We ran MACE-MPA-0+D3(BJ) (machine-learned potential) on ordered In₀.₆₂₅Ga₀.₃₇₅Se (space group P3m1) and found that its E_form is -0.52 eV/atom.

When ordered AlP₀.₄As₀.₂Sb₀.₄ (space group Cc) is calculated with PET-OMAD-S (machine-learned potential), the E_form is -0.33 eV/atom.

We ran r²SCAN on La₂Li₃AlGa₄ (space group P-4m2) and found that its E_form is -0.49 eV/atom.

When Ti₄SiC₂N₃ (space group R3m) is calculated with RPA@r2SCAN, the E_form is -1.08 eV/atom.

When Hf₄CN₂ (space group P1) (P1 ordering, 75% unlike pairs) is calculated with GGA-PBEsol, the E_form is -1.38 eV/atom.

When WZr₃S₄Se₂Te₂ (space group P3m1) is calculated with rev-vdW-DF2, the E_form is -1.00 eV/atom.

When AgIn₂Bi (space group R3m) is calculated with HSE (remark: doubtful: it includes the strain energy of another functional's geometry), the E_form is 0.05 eV/atom.

When ordered Si₀.₅Sn₀.₅ (space group P3m1) is calculated with GGA-PBEsol, the E_form is 0.15 eV/atom.

We ran SevenNet-0 (machine-learned potential) on W₂Ru₇Ir (space group P3m1) and found that its E_form is 0.06 eV/atom.

When KLiTlBi (space group R3m) is calculated with PET-OMAD-S (machine-learned potential), the E_form is -0.33 eV/atom.

When LiZn₂SbSe₄ (space group I-42m) is calculated with r²SCAN, the E_form is -0.67 eV/atom.

When Ir₇Ag (space group Fm-3m) is calculated with HSE, the E_form is 0.26 eV/atom.

When Ti₂PtAl₃ (space group Cmmm) is calculated with MACE-MPA-0 (machine-learned potential), the E_form is -0.68 eV/atom.

We ran GGA-PBEsol on ordered NbVSi₂As₁.₅P₀.₅ (space group I4mm) and found that its E_form is -0.61 eV/atom.

When CrCo₂Sn (space group Fm-3m) is calculated with GGA-PBEsol, the E_form is 0.03 eV/atom.

When Pb₃SnS₄ (space group Cmmm) is calculated with PET-OMat-S (machine-learned potential), the E_form is -0.52 eV/atom.

We ran SCAN on Au4InGaAl2S8 (space group Amm2) (remark: doubtful: it includes the strain energy of another functional's geometry) and found that its E_form is -0.55 eV/atom.

When AuAg₂Sb₄ (space group C2/m) is calculated with HSE, the E_form is 0.07 eV/atom.

When Mo₂VReS₈ (space group Imm2) is calculated with rVV10, the E_form is -0.93 eV/atom.

When scandium dioxide (space group I4₁/amd) is calculated with RPA@r2SCAN, the E_form is -2.68 eV/atom.

When MgZrGa₆ (space group C2/m) (C2/m atomic arrangement) is calculated with r2SCAN+D3(BJ)-ATM (remark: doubtful: it includes the strain energy of another functional's geometry), the E_form is -0.26 eV/atom.

We ran optPBE-vdW on BaIrRhO₆ (space group P312) and found that its E_form is -1.46 eV/atom.

We ran r²SCAN on Fe₃PtPdNi₇ (space group Fmmm) (Fmmm ordering, 80% unlike pairs) and found that its E_form is -0.15 eV/atom.

When CdCu₂O₃ (space group Pmmn) is calculated with GGA-PBEsol, the E_form is -0.72 eV/atom.

When Sr₂BO₃Br (space group P321) is calculated with MACE-MPA-0 (machine-learned potential), the E_form is -2.75 eV/atom.

We ran PET-OMAD-S (machine-learned potential) on ZnBe₂S₂Se (space group C222) and found that its E_form is -0.68 eV/atom.

When ordered Al₄.₅Ga₁.₅N (space group P-3m1) is calculated with r2SCAN+D3(BJ), the E_form is -0.06 eV/atom.

When CaSnTeO₆ (space group P312) is calculated with r²SCAN, the E_form is -2.00 eV/atom.

When Ga₂SSe₂ (space group C2/m) is calculated with GGA-PBEsol, the E_form is -0.47 eV/atom.

When lithium metagermanate (space group Imm2) is calculated with SOGGA (remark: doubtful: it includes the strain energy of another functional's geometry), the E_form is -1.97 eV/atom.

When Ta3TiC2Ge2 (space group P3m1) is calculated with PET-OMat-S (machine-learned potential), the E_form is -0.62 eV/atom.

We ran GGA-PBEsol on K₄MgAsP (space group R3m) and found that its E_form is -0.36 eV/atom.